AcRuO4Cl (space group C2/m, monoclinic) | DFT-r2SCAN | electrons per atom (filled shells, Ac 6d) 1.0 | band centre from the valence band top (filled shells, Ac 6d) -3.80 eV | electrons per atom (filled shells, Ac 5f) 0.4 | band centre from the valence band top (filled shells, Ac 5f) -3.13 eV | electrons per atom (filled shells, Ru 4d) 5.4 | band centre from the valence band top (filled shells, Ru 4d) -5.70 eV
Zr2AsN (space group P63/mmc, hexagonal) | DFT-r2SCAN | energy of formation -1.54 eV/atom
SrCu2SiP (space group I4mm) | DFT-r2SCAN | mean Bader basin volume (Sr) 16.7 Å³ | mean Bader basin volume (Cu) 14.2 Å³ | mean Bader basin volume (Si) 17.2 Å³ | mean Bader basin volume (P) 22.0 Å³
Pb3P2S8 (space group P213, cubic) | r²SCAN+rVV10 | energy of formation -0.54 eV/atom
FePtSb6 (space group C2/m, monoclinic) | r²SCAN shifted to the HSE06 gap + spin-orbit coupling | refractive index at 589 nm (along b) 5.72 | refractive index at 589 nm (at 15° from c) 5.92 | refractive index at 589 nm (at 30° from a) 5.97
MnPtTeO6 (space group P-31c, trigonal) | r²SCAN+U | distance to the next valence band of its spin 0.00 eV
Nb6WIr (space group Amm2, orthorhombic) | DFT-r2SCAN | mean Bader basin volume (Nb) 15.6 Å³ | mean Bader basin volume (W) 20.1 Å³ | mean Bader basin volume (Ir) 22.9 Å³
orthorhombic distrontium silicide | DFT-r2SCAN | electrons per atom (filled shells, Si 3p) 4.4 | band centre from the valence band top (filled shells, Si 3p) -0.84 eV
Ca3Pd4Sb2 (space group C2/m, monoclinic) | DFT-r2SCAN | reflectance (450 nm) 39 % | reflectance (550 nm) 47 % | reflectance (633 nm) 55 % | reflectance (650 nm) 55 %
Ca2YBiO6 (space group R-3) | DFT-r2SCAN | quadrupole coupling size (O) 5.25 MHz | highest NQR line (O) 1.56 MHz
Rb3Ge2Cl7 (space group I4/mmm, tetragonal) | r²SCAN+rVV10 | nearest neighbours (Ge–Cl) 2.59 Å | nearest neighbours (Rb–Cl) 3.22 Å
TiAgAl6 (space group P-6m2) | DFT-r2SCAN | interband ε2 (0.5 eV) 88 | interband ε2 (0.75 eV) 53 | interband ε2 (1 eV) 37 | interband ε2 (1.25 eV) 59 | interband ε2 (1.5 eV) 48 | interband ε2 (2 eV) 35
Y6RhP2Se3 (space group C2/m, monoclinic) | DFT-r2SCAN | shear modulus 47.3 GPa | Young's modulus 119 GPa | Poisson ratio 0.26 | density 5.47 g/cm³ | hydrostatic bulk modulus 81.1 GPa | universal anisotropy index 0.47
SrPdZrTe3 (space group P21/m, monoclinic) | r²SCAN+rVV10 | mean Bader charge (Sr) 1.45 e | mean Bader charge (Pd) -0.39 e | mean Bader charge (Zr) 1.75 e | mean Bader charge (Te) -0.94 e
SrPr2Sc2O7 (space group I4/mmm, tetragonal) | DFT-r2SCAN | bulk modulus 152 GPa
Ti6Al2N (space group P-3m1, trigonal) | DFT-r2SCAN | mean Bader charge (Ti) 0.78 e | mean Bader charge (Al) -1.35 e | mean Bader charge (N) -1.93 e
InGe6Se8 (space group R-3, rhombohedral) | r²SCAN+rVV10 | resistivity times mean free path along worst axis 88.3 ×10⁻¹⁶ Ω m²
W2Co3Rh3 (space group Pm, monoclinic) | DFT-r2SCAN | states at the Fermi level 0.56 per eV per atom
BiMgO(PO4) (space group P21/c, monoclinic) | r²SCAN shifted to the HSE06 gap | refractive index at 589 nm (at 43° from c) 1.87 | refractive index at 589 nm (at 19° from a) 1.92 | refractive index at 589 nm (along b) 1.92
ScMg2Ag (space group F-43m) | DFT-r2SCAN | plasma frequency 3.93 eV | rms Fermi velocity 4.78 ×10⁵ m/s | resistivity times mean free path 16.5 ×10⁻¹⁶ Ω m²
ZrPdSb2 (space group P4/nmm, tetragonal) | DFT-r2SCAN | bulk modulus 106 GPa
SrCaI4 (space group P2/m, monoclinic) | DFT-HSE06 | calculated band gap 4.50 eV
CaRuGe3 (space group I4mm, tetragonal) | DFT-r2SCAN | permittivity at 633 nm (ε1) -6.6 | permittivity at 633 nm (ε2) 17
C28H24CoN6O8 (space group P-1) | r²SCAN+rVV10 | volume 10.0 Å³/atom